* Zn2PN3 in Cmc21: DFT (r2SCAN) density 5.40 g/cm³, energy above competing phases -202 meV/atom, cohesive energy 4.00 eV/atom